Ga-vacancy defect near the interface of a pseudomorphically strained Al0.25Ga0.75N epilayer on GaN(0001), 6.1 Å into the Al0.25Ga0.75N from interface 2, the N face, (000-1), of GaN against Al0.25Ga0.75N, at a site bonded to 4 N by HISS (remark: one site in one model; the same calculation in HSE06 missed its lab check) → (0/-1) charge transition level above the VBM of GaN 1.58 eV, (-1/-2) charge transition level above the VBM of GaN 2.09 eV, (-2/-3) charge transition level above the VBM of GaN 2.56 eV
N dangling bond (backed by three Ga) near the interface of Si3N4 on the polar faces of GaN, 1.1 Å into the GaN from interface 2, the N face, (000-1), of GaN against Si3N4 by TASK (remark: one site in one model; the same calculation in HSE06 failed its lab check on Si and SiC) → (0/-1) charge transition level above the VBM of GaN 0.88 eV
an N vacancy with added 2 H near the interface of Al2O3 on GaN(0001), 6.2 Å into the GaN from interface 2, the N face, (000-1), of GaN against Al2O3 by HISS (remark: one site in one model; a metastable level in HSE06; the same calculation in HSE06 missed its lab check) → (+2/+1) charge transition level above the VBM of GaN 0.26 eV, (+1/0) charge transition level above the VBM of GaN 3.88 eV, (0/-1) charge transition level above the VBM of GaN 3.55 eV
O_i near the SiO2/GaN(1-100) interface, 5.4 Å into the GaN from interface 1, bonded to 4 Ga at charge +2, bonded to 1 Ga + 1 N at charge 0 by HISS (remark: one site in one model; includes a wider rearrangement of the stack; the defect moves or rebonds away from this site; the same calculation in HSE06 missed its lab check) → (+2/+1) charge transition level above the VBM of GaN 1.60 eV, (+1/0) charge transition level above the VBM of GaN 1.77 eV
missing O atom near the interface of an Al2SiO5 film on GaN(0001), 1.1 Å into the amorphous Al2SiO5 from interface 2, the N face, (000-1), of GaN against Al2SiO5, at a site bonded to 2 Al + 1 Si by HSE06 hybrid DFT (remark: one site in one model; a metastable level; this method missed its lab check) → (+1/0) charge transition level above the VBM of GaN 1.83 eV, depth of the (+1/0) level below the GaN conduction band minimum 1.39 eV, +1/0 CTL referenced to the VBM of amorphous Al2SiO5 2.76 eV, E_C − E_t (+1/0, a-Al2SiO5) 2.96 eV
an O vacancy near the interface of HfO2 on GaN(0001), 3.3 Å into the amorphous HfO2 from interface 1, the Ga face, (0001), of GaN against HfO2, at a site bonded to 4 Hf by HISS (remark: one site in one model; one charge is only metastable; the glass itself may hold the carrier; the defect moves or rebonds away from this site; not converged with the cell's size; a lower structure may be missing; the same calculation in HSE06 missed its lab check) → (+2/-2) charge transition level above the VBM of GaN 4.55 eV